| formula | case | functional | remark | result |
|---|---|---|---|---|
| gaseous TaF3Cl2⁻ | doublet, anion of: dichlorotrifluorotantalum | ωB97X-D3(BJ) | - | highest F Hirshfeld spin population 0.04; spin population (Hirshfeld) of each chlorine atom 0.06 |
| gaseous CF3CF=CHF⁺ | doublet, cation of: (Z)-1,2,3,3,3-pentafluoropropene | ωB97X-D3(BJ) | - | highest F Hirshfeld spin population 0.13; Hirshfeld ρs(CH group) 0.36; lowest Hirshfeld spin population on one C atom that bears no H 0.02; highest Hirshfeld spin population on one C atom that bears no H 0.35 |
| gaseous WF5(NEt2)⁺ | doublet, cation of: (diethylamido)pentafluorotungsten | ωB97X-D3(BJ) | the ion is at best metastable | highest F Hirshfeld spin population 0.01; NEt2 Hirshfeld spin population 0.93 |
| gaseous NbF5(NH3)⁻ | doublet, anion of: amminepentafluoroniobium | ωB97X-D3(BJ) | - | highest F Hirshfeld spin population 0.06; integrated Hirshfeld spin density on the NH₃ ligand 0.03 |
| gaseous C2F5COF⁺ | doublet, cation of: pentafluoropropionyl fluoride | ωB97X-D3(BJ) | - | highest F Hirshfeld spin population 0.08; lowest integrated spin density on a single C atom (Hirshfeld partitioning) 0.05; highest C Hirshfeld spin population 0.18; O Hirshfeld spin population 0.34 |
| gaseous WF4(OH)⁻ | triplet, anion of: tetrafluoro(hydroxo)tungsten | ωB97X-D3(BJ) | a ground state's spin is unsure | highest F Hirshfeld spin population 0.11; Hirshfeld spin density on the hydroxide ligand 0.05 |
| gaseous n-C3F7OCF=CF2⁺ | doublet, cation of: perfluoro(propyl vinyl ether) | ωB97X-D3(BJ) | - | highest F Hirshfeld spin population 0.10; lowest integrated spin density on a single C atom (Hirshfeld partitioning) 0.00; highest C Hirshfeld spin population 0.35; O Hirshfeld spin population 0.15 |